Computed values

BeMg2SeTe2 (Imm2, #44) by HSEsol => calculated E_gap 2.41 eV
AgBSe2 (C2/c, #15) by DFT (LDA) => calculated E_gap 0.73 eV